First-principles data

rev-vdW-DF2 gives breakdown of C2H5 already adsorbed on ruthenium (10-11) into CH3* and CH2* (remark: this method missed its lab check) a barrier height from the adsorbed reactant to the transition state of 0.92 eV.